Computed values

| Formula | Symmetry | Case | Method | Remark | Result |
|---|---|---|---|---|---|
| TaWMo<sub>2</sub>Se<sub>8</sub> | #8 | - | r²SCAN | - | density of states within about 0.4 eV of the Fermi level 0.298 states/eV per atom |
| MgTb | #221 | substitutional manganese on the magnesium site, dopant: Mn, 25% | HSEsol | doubtful: the cells may be in different spin or electronic states, so their differences needn't come from the stated change | density of states within about 0.4 eV of the Fermi level 0.706 states/eV per atom; spin polarisation near the Fermi level 5.12 %; net spin moment of the cell 31.46 μB; largest spin moment on one atom 6.282 μB |